compound & symmetry & method & ΔEf [eV per atom] & expt. \\
\hline
Ca3MgCu2 & P4/mmm & HSE06 hybrid DFT & -0.02 & - \\
tetragonal Ir₂YB₂C & I4/mmm & PET-OMat-S (machine-learned potential) & -0.58 & - \\
orthorhombic ZnLaSi & Pmmm & PET-MAD-S 1.6 (machine-learned potential) & -0.70 & - \\
Rh4ZnGe2 & P4/mmm & PET-OMat-S (machine-learned potential) & -0.47 & - \\
tetragonal Li₂KSbSe₄ & I4̄2m & r2SCAN+D3(BJ) & -0.96 & - \\
rhombohedral WHfLi₂O₆ & R3̄ & r2SCAN meta-GGA & -2.79 & - \\
monoclinic SrO₂ (strontium dioxide) & C2/c & MACE-MPA-0 (machine-learned potential) & -2.08 & SrO2 (I4/mmm): formation enthalpy = -156.4 kcal/mol (single crystal, 298 K) \\
hexagonal Zn₄YAl & P6/mmm & MACE-MPA-0 (machine-learned potential) & -0.28 & - \\